Formula & Symmetry & Case & measured & Theory & Remark & Result \\
\hline
scandium tungsten carbide Sc$_2$WC$_2$ & C2/c & (010) face & - & r²SCAN & - & surface energy per unit area 2.0 J m⁻² \\
Mn3FeAl4 & P4/mmm & - & - & r²SCAN & - & incompressibility 105 GPa \\
titanium tin oxide TiSnO$_4$ & Cmmm & - & - & G0W0@r²SCAN & - & minimum vertical gap from one-shot GW before the excitonic correction 3.70 eV \\
Cu2Al2SeS3 & C2 & - & - & r²SCAN & - & E$_f$ -0.9 eV atom⁻¹ \\
scandium telluride ScTe & P6$_3$/mmc & - & ScTe (hexagonal, P63/mmc): density 5.65 g/cm³ (298 K) & r²SCAN+rVV10 & - & density 5.70 g/cm3; energy relative to the most stable decomposition products 17 meV/atom; cohesive energy per atom 4.68 eV atom⁻¹; electronic density of states at the Fermi level N(E$_F$) 0.59 per eV per atom \\
calcium vanadium oxide Ca$_2$V$_2$O$_7$ & P$\bar{1}$ & - & - & r²SCAN & - & ε$_{inf}$ 3.78; lowest optical phonon frequency at Γ 63 cm⁻¹; highest Γ-point phonon frequency including LO–TO splitting 992 cm⁻¹ \\
iron titanium nitride FeTi$_6$N$_4$ & Cmcm & - & - & r²SCAN+rVV10, for the best-conducting or the mean polarisation & above a zero of ε1 at 1.56 eV that is too damped to count & lowest plasmon energy (best-conducting or mean polarization) 12.26 eV \\
TaNb4C4 & I4/m & (310) surface & - & r²SCAN+rVV10 & - & work function 3.8 eV \\
zirconium niobium nitride ZrNbN & P4/nmm & - & - & r²SCAN, for the best-conducting or the mean polarisation & above a zero of ε1 at 2.44 eV that is too damped to count & lowest plasmon energy (best-conducting or mean polarization) 12.31 eV \\
In2Si2O7 & P21/c & - & - & G0W0 with spin-orbit coupling & - & computed E$_{gap}$ 5.7 eV \\
thorium iridium telluride Th$_3$IrTe$_2$ & C2/m & - & - & r²SCAN+rVV10 & - & shear modulus 36 GPa; elastic modulus (E) 91 GPa \\
In1 Sb1 Se4 & P2/m & - & - & Boltzmann equation in r²SCAN & without scattering by electrons & r2SCAN+rVV10 anisotropy ratio (max/min) of the lattice thermal conductivity at 300 K 10.86; smallest eigenvalue of the κ$_L$ tensor at 300 K (r2SCAN-BTE) 0.62 W/(m K); isotropic average of the lattice thermal conductivity tensor at 300 K (Boltzmann transport, r2SCAN meta-GGA) 4.30 W/(m K) \\